Computed values

In2ClBr [Amm2] (on the lattice of Li2ClBr) was studied in DFT-PBE, where its calculated band-gap energy equals 0.00 eV.
Au3Cu3Sn2 [Pm] was studied in TPSS, where its calculated band-gap energy equals 0.00 eV.